First-principles data

crystal & symmetry & system & functional & remark & result & observed \\
\hline
(0 1 0) Pd₇Se₂ surface & P2₁/c & 8.0 Å thick layer & DFT-PBEsol & - & E_vac − E_F 5.00 eV & - \\
ordered Zr₀.₅Hf₀.₅Br₀.₅Cl₂.₅ & Cm & - & rev-vdW-DF2 & - & volume per atom 26.6 Å^3/atom & - \\
AuGa & - & film, in (001) orientation,, film thickness ~13 Å & DFT-PBEsol & - & average DOS within approximately ±0.2 eV of the Fermi level 0.342 states/eV per atom & - \\
TiBr₂Cl₂ & P2 & - & PBE+D3(BJ) & doubtful & m_e* 2.83 m_e & - \\
Sc₂YN₃ & P-3m1 & Va_Y (q = 0) center, 24-atom host supercell & DFT-PBEsol & - & avg. 1NN radial relaxation around the defect (+ outward, − inward) 0.135 Å; maximum atomic displacement in the host lattice 0.139 Å & - \\
ordered HfSSe₀.₅Te₀.₅ & P3m1 & - & rVV10 & - & E_form -1.35 eV/atom & - \\
(1 0 0) RbGaF₄ surface & I-4m2 & 14.8 Å thick layer & PET-MAD-S 1.6 (machine-learned potential) & - & surface energy γ 0.09 J/m2 & - \\
(1 0 0) ordered Ta₀.₅Nb₀.₅N surface & Imm2 & 4.4 Å thick layer & WC & - & E_vac − E_F 3.65 eV & - \\
NiPtSi & P31m & In_Si center (next to 6 Ni and 3 Pt), 1/9 substitution & r²SCAN+rVV10 & - & average DOS within approximately ±0.4 eV of the Fermi level 0.352 states/eV per atom & - \\
CoAl7 & P-1 & Mn substituting for Co, 1 in 4 & DFT-PBE & doubtful: it includes the strain energy of another functional's geometry & ΔE_sub 0.26 eV & - \\
(11-20) WZ gallium arsenide surface & - & 6.1 Å thick layer & RPBE & - & EA 4.17 eV & GaAs (F-43m): electron affinity 4.05 eV (revised for more recent band gap values) \\
(0 0 1) tetragonal lanthanum dicarbide surface & - & 9.8 Å thick layer & DFT-PBEsol & - & surface energy γ 0.93 J/m2 & - \\
NbTi₃Si₂Ge₂ & Pm & Ga_Si center (site 1 of 2), 1/8 substitution & DFT-PBE & - & ΔE_sub 0.34 eV & - \\
ordered Hf₀.₅Ti₀.₅O₂ & I4₁md & - & MACE-MPA-0 (machine-learned potential) & - & volume per atom 11.7 Å^3/atom & - \\
BiScSe₂Te & R3m & isolated sheet, 3 monolayers & optB88-vdW & - & cleaving energy 0.48 J/m2 & - \\
(0 1 0) Hf₃O₈ surface & Cmmm & 11.2 Å thick layer & DFT-PBE & - & calculated band gap 0.00 eV & - \\